Au$_{2}$In$_{3}$Sn (P$\bar{4}$m2)
functional: PET-OMat-S (machine-learned potential)
volume per atom: 25.1 Å³/atom